crystal & system & theory & remark & polar soft-mode frequency ωSM along a [cm⁻¹] & ω_soft (E ∥ b) [cm⁻¹] & soft-mode frequency (E ∥ c) [cm⁻¹] & relative weight of the soft mode in the phonon part of the permittivity (E ∥ a) & b-axis soft-mode contribution normalized to the b-axis ionic dielectric constant & relative contribution of the soft mode to the lattice dielectric constant along c \\
\hline
rutile-type TiO₂ with 1 substitutional Ga on the Ti sublattice and 1 interstitial Li per 8-formula-unit cell & stress-free P1̄ cell, most stable ordering found, in the frame of the ideal rutile cell with a ≤ b & DFT-LDA & the same calculation in r2SCAN+rVV10 missed its lab check; undoped rutile TiO2 comes out much too soft & 61 & 61 & 127 & 0.30 & 0.11 & 0.21 \\
rutile phase of TiO₂ & (001)-oriented film under 0% epitaxial strain, P42/mnm symmetry, axes of the ideal rutile cell, a ≤ b & r2SCAN+rVV10 & this method missed its lab check; r2SCAN+rVV10 missed a lab check of how strain shifts anatase's soft mode; undoped rutile TiO2 comes out much too soft & 111 & 111 & 106 & 0.99 & 0.99 & 1 \\
anatase TiO2 with 4 Ce for Ti in 8 formula units & one quasi-random cell, stress-free, space group P21, the ideal anatase cell's axes a ≤ b & GGA-PBEsol & the same calculation in r2SCAN+rVV10 missed its lab check; the anatase cell is probably only metastable; the anatase cell is partly reconstructed; functionals disagree on how polar it is & 367 & 367 & 124 & 0.11 & 0.11 & 0.11 \\
LaAlO₃ with the perovskite structure & film orientation: (110), biaxial strain: +2%, SG: C2/c, axes: pseudocubic, a ≤ b & DFT-LDA & the same calculation in r2SCAN+rVV10 missed its lab check; r2SCAN+rVV10 missed a lab check of how strain shifts anatase's soft mode & 162 & 162 & 162 & 0.15 & 0.15 & 0.60 \\
anatase cell of 12 TiO₂ units in which lutetium replaces 2 of the titanium atoms and 1 oxygen atom is missing & most stable of the configurations tested, unstressed, P1 space group, axes in the ideal anatase setting with a ≤ b & r2SCAN+rVV10 & this method missed its lab check & 104 & 129 & 369 & 0.14 & 0.11 & 0.21 \\
Be-substituted rocksalt MgO (3 Be_Mg per 16-f.u. cell) & one SQS realization, zero-stress geometry, s.g. P1, a ≤ b ≤ c in pseudocubic notation & r2SCAN+rVV10 & this method missed its lab check & 349 & 415 & 440 & 0.08 & 0.22 & 0.11 \\
perovskite SrTiO3 with 1 La for Sr and 1 Al for Ti in 4 formula units & lowest arrangement found, (001) film at +1% biaxial strain, space group P1, pseudocubic axes a ≤ b & DFT-LDA & the same calculation in r2SCAN+rVV10 missed its lab check; for one orientation of the dopants; the cell is polar, so this may be a frozen ferroelectric's response; r2SCAN+rVV10 missed a lab check of how strain shifts anatase's soft mode; omits the quantum motion that keeps real SrTiO3 non-polar & 61 & 39 & 162 & 0.19 & 0.15 & 0.12 \\
rutile TiO₂ codoped with 1 Al_Ti and 1 Ta_Ti per 16 f.u. & lowest arrangement found, stress-free, space group Fmmm, the ideal rutile cell's axes a ≤ b & GGA-PBEsol & the same calculation in r2SCAN+rVV10 missed its lab check; undoped rutile TiO2 comes out much too soft & 49 & 49 & 52 & 0.20 & 0.20 & 0.53 \\
SrSnO₃ with the perovskite structure & epitaxial (001) film, in-plane biaxial strain of 0%, orthorhombic Pnma, pseudocubic cell with a ≤ b & GGA-PBEsol & the same calculation in r2SCAN+rVV10 missed its lab check; r2SCAN+rVV10 missed a lab check of how strain shifts anatase's soft mode & 150 & 119 & 150 & 0.12 & 0.12 & 0.12 \\
anatase cell of 12 TiO₂ units in which boron replaces 2 of the titanium atoms and 1 oxygen atom is missing & most stable of the configurations tested, unstressed, P1 space group, axes in the ideal anatase setting with a ≤ b & DFT-LDA & the same calculation in r2SCAN+rVV10 missed its lab check & 282 & 262 & 340 & 0.10 & 0.09 & 0.08 \\
Ga-substituted rutile TiO₂ (8-f.u. supercell, 2 Ga_Ti, 1 oxygen vacancy) & lowest-energy configuration found, (001) film under 0% biaxial strain, space group Cm, ideal rutile axes with a ≤ b & r2SCAN+rVV10 & this method missed its lab check; functionals disagree on whether it's polar; r2SCAN+rVV10 missed a lab check of how strain shifts anatase's soft mode; undoped rutile TiO2 comes out much too soft & 20 & 20 & 138 & 0.75 & 0.75 & 0.22 \\
rock-salt MgO & (111) film clamped to the lattice of NbN, space group R-3m, pseudocubic axes a ≤ b ≤ c & DFT-LDA & the same calculation in r2SCAN+rVV10 missed its lab check; r2SCAN+rVV10 missed a lab check of how strain shifts anatase's soft mode & 338 & 338 & 338 & 0.32 & 0.32 & 0.32 \\
(111)-stacked superlattice of perovskite-structured SrTiO₃ and LaAlO₃ & alternating layers 3 and 1 cation planes thick, no external stress, P1 structure, pseudocubic setting with a ≤ b ≤ c & DFT-LDA & the same calculation in r2SCAN+rVV10 missed its lab check; the cell is polar, so this may be a frozen ferroelectric's response; omits the quantum motion that keeps real SrTiO3 non-polar & 159 & 37 & 176 & 0.26 & 0.16 & 0.32 \\
a (110) superlattice of rock-salt MgO and CaO & 1 and 1 cation planes in turn, stress-free, space group P4/mmm, pseudocubic axes a ≤ b & r2SCAN+rVV10 & this method missed its lab check & 131 & 131 & 112 & 0.93 & 0.93 & 0.96 \\
LaScO₃ with the perovskite structure & epitaxial (110) film, in-plane biaxial strain of +2%, orthorhombic Pnma, pseudocubic cell with a ≤ b & GGA-PBEsol & the same calculation in r2SCAN+rVV10 missed its lab check; r2SCAN+rVV10 missed a lab check of how strain shifts anatase's soft mode & 152 & 152 & 130 & 0.31 & 0.31 & 0.60 \\
perovskite SrTiO3 with 7 Hf for Ti in 8 formula units & one quasi-random cell, stress-free, space group P-1, pseudocubic axes a ≤ b ≤ c & r2SCAN+rVV10 & this method missed its lab check; omits the quantum motion that keeps real SrTiO3 non-polar & 175 & 195 & 189 & 0.11 & 0.11 & 0.22 \\